Computed values

formula & symmetry & system & functional & remark & result \\
\hline
PtPd7W & Imm2 & - & PET-OMAD-S (machine-learned potential) & - & formation energy from the elements -0.17 eV per atom \\
Pt3RhSr2Si4 & P-4m2 & Eu dopant on a Sr site (EuSr), 1 out of 8 & HSE12 & - & electronic DOS in a window of about ±0.4 eV centered on the Fermi energy 0.313 states/eV per atom; near-EF spin polarization 0.58 %; net spin magnetisation per cell 7.151 μ_B; maximum local spin moment 6.932 μ_B \\
Ga2AlPAs2 & Imm2 & - & r²SCAN & - & theoretical band gap Eg 1.73 eV \\
La6NSe3S2 & C2/m & - & LDA & - & electronic DOS in a window of about ±0.4 eV centered on the Fermi energy 0.384 states/eV per atom \\
Ag2MgGeS4 (100) & I-4 & t_film = 11.3 Å & r2SCAN+rVV10 & - & IP 6.30 eV \\
Pd3Sb2 & Ibam & - & MACE-MPA-0 (machine-learned potential) & without LO-TO splitting & highest phonon wavenumber at q = 0 (without LO–TO splitting) 249 cm^-1 \\
BiCaS2Br (110) & C2/m & t_film = 7.7 Å & r²SCAN & - & theoretical band gap Eg 2.47 eV \\
Os2U & P6_3/mmc & La dopant on a U site (LaU), dopant: La, 25% & PBEsol & - & electronic DOS in a window of about ±0.4 eV centered on the Fermi energy 1.661 states/eV per atom; near-EF spin polarization 7.00 %; net spin magnetisation per cell 0.531 μ_B; maximum local spin moment 0.494 μ_B \\
AcKSeTe (11-20) & R3m & t_film = 7.0 Å & HSE12 & - & theoretical band gap Eg 2.49 eV \\
Sc3Se2S2 (001) & C2/m & t_film = 19.1 Å & PET-OMAD-S (machine-learned potential) & - & γ_surf 0.49 J m-2 \\
Sc2Te3 & R-3c & (0001) surface, 13.2 Å film & r²SCAN & - & IP 5.83 eV \\
Ga2InTeSe2 & Cm & 2D slab, 1-layer & rVV10 & doubtful & electron affinity (EA) 4.38 eV \\